At the HSE03 level, HfTi<sub>2</sub>PdNi<sub>3</sub>As<sub>4</sub> (Pm) shows an electronic density of states near the Fermi level (within about 0.4 eV) of 0.228 states/eV per atom.

At the DFT-PBEsol level, Mn2ZnGa (I4/mmm) shows an electronic density of states near the Fermi level (within about 0.4 eV) of 0.859 states/eV per atom, a G<sub>VRH</sub> of 41.73 GPa, a modulus of elasticity (Hill average) of 113.6 GPa, a highest Gamma-point phonon wavenumber of the calculated cell of 282.9 1/cm, a largest single-site spin moment (m<sub>max</sub>) of 2.250 μB and a Hill-averaged Poisson ratio of 0.361.

At the LDA (VWN) level, MoTlOF<sub>2</sub> (P4/mmm) (P4/mmm order) shows an electronic density of states near the Fermi level (within about 0.4 eV) of 0.592 states/eV per atom and a largest single-site spin moment (m<sub>max</sub>) of 0.000 μB.

According to DFT-r2SCAN, Au<sub>5</sub>Co (Cmmm) (spins ferromagnetic) has an electronic density of states near the Fermi level (within about 0.4 eV) of 0.340 states/eV per atom, a spin polarization near the Fermi level of -24.45 % and a largest single-site spin moment (m<sub>max</sub>) of 2.032 μB.